Calculated properties

The reaction toluidine → C7H8N* + H* (by N-H scission, opening one of the surface's Si-O bonds; toluidine = p-toluidine) on amorphous SiO2 with 4.1×10¹⁴ OH/cm² (at a gas pressure of 10 Pa, in a 1.45 nm² simulation cell) was studied in transition-state theory on rev-vdW-DF2//r2SCAN+rVV10 (remark: this method missed its lab check on sticking probabilities; one patch of a glass that a learned potential made; the slab has a lower form; with estimated vibrations), where its log10[k(250 °C)/s⁻¹] for the adsorbed precursor state reacting equals -0.5.